Calculated properties

According to r2SCAN+rVV10, a 2D form of MoReS4 (C2/m, No. 12) (N = 2 layers) has a density of states within about 0.2 eV of the Fermi energy of 0.477 states/eV per atom. According to DFT (PBE), TaN (10-10) (P63/mmc, No. 194) (7.6-Å-thick slab) has a density of states within about 0.2 eV of the Fermi energy of 0.492 states/eV per atom. According to DFT (PBE), Rh2CdSn (Fm-3m, No. 225) has a density of states within about 0.2 eV of the Fermi energy of 0.602 states/eV per atom and a mean Fermi velocity ⟨v_F⟩ of 3.815 10⁵ m/s. According to r2SCAN meta-GGA, ScH2Cl (P6/mmm, No. 191) has a density of states within about 0.2 eV of the Fermi energy of 0.063 states/eV per atom. According to revPBE+D3(BJ), the (111) surface of SrBi3 (Pm-3m) (8.6 Å film) has a density of states within about 0.2 eV of the Fermi energy of 0.608 states/eV per atom. According to DFT (PBE), TaNbC2 (R-3m) has a density of states within about 0.2 eV of the Fermi energy of 0.320 states/eV per atom and a mean Fermi velocity ⟨v_F⟩ of 7.769 10⁵ m/s. At the r2SCAN meta-GGA level, TaPt3 (Pmmn, No. 59) shows a density of states within about 0.2 eV of the Fermi energy of 0.510 states/eV per atom. At the DFT (PBEsol) level, FeB-type TiSi (010) (5.4-Å-thick slab) shows a density of states within about 0.2 eV of the Fermi energy of 0.614 states/eV per atom. According to DFT (PBEsol), AuCuBi (100) (P4/nmm, No. 129) (10.5-Å-thick slab) has a density of states within about 0.2 eV of the Fermi energy of 0.366 states/eV per atom. At the r2SCAN meta-GGA level, fluorite-type NiSi2 (110) (7.7-Å-thick slab) shows a density of states within about 0.2 eV of the Fermi energy of 0.250 states/eV per atom. According to r2SCAN+rVV10, Ni2CuSn (Ama2, No. 40) has a density of states within about 0.2 eV of the Fermi energy of 0.554 states/eV per atom. At the DFT-LDA level, MnSe (001) (Fm-3m, No. 225) (12.8-Å-thick slab) shows a density of states within about 0.2 eV of the Fermi energy of 0.702 states/eV per atom, a spin polarisation in the vicinity of the Fermi level of -38.08 % and a largest atomic spin magnetic moment of 3.756 Bohr magnetons. According to vdW-DF2, TiIrO4 (100) (I-4m2, No. 119) (5.8-Å-thick slab) has a density of states within about 0.2 eV of the Fermi energy of 0.568 states/eV per atom. According to r2SCAN+SOC, TaRe (100) (Cmmm, No. 65) (7.9-Å-thick slab) has a density of states within about 0.2 eV of the Fermi energy of 0.910 states/eV per atom. According to DFT (PBE), bcc Ta (110) (13.9-Å-thick slab) has a density of states within about 0.2 eV of the Fermi energy of 1.269 states/eV per atom. According to DFT (PBEsol), a (100)-oriented slab of OsSb2 (~9 Å thick, outermost Sb replaced by As) has a density of states within about 0.2 eV of the Fermi energy of 0.589 states/eV per atom.